Simulation summary

r2SCAN meta-GGA predicts that a neutral arsenic antisite on the scandium site (As_Sc) (next to 4 As and 2 Se) in Sc2AsSe [No. 123] (32-atom supercell) has a mean radial shift ⟨Δr⟩ of the defect's first neighbours (negative if inward) of -0.066 Å and a greatest distance moved by any host atom of 0.079 Å.
r2SCAN meta-GGA predicts that a neutral Cu vacancy in MgCu2SbS4 [I-42m] (32-atom cell) has a mean radial shift ⟨Δr⟩ of the defect's first neighbours (negative if inward) of 0.022 Å and a greatest distance moved by any host atom of 0.214 Å.